Within rev-vdW-DF2, Mo_3 on H-terminated Si(100)-(2×1), one H per dimer atom (lowest-energy configuration found, surface reaction allowed) (remark: the same calculation in r2SCAN+rVV10 missed its lab check; it reacts with the surface, and a lower structure may well be missing) is found to have an energy per atom relative to the bulk metal of 2.12 eV and a binding energy per atom against free atoms (positive if bound) of 4.64 eV.